First-principles data

formula; space group; system; method; result
CaAl2O4; P2_1/m, #11; (010) surface, 7.5 Å slab; PBEsol; γ_surf 1.03 J/m^2
Cr3Si-type V3Ni; -; -; vdW-DF-cx; density of states within about 0.4 eV of the Fermi energy 1.346 states/eV per atom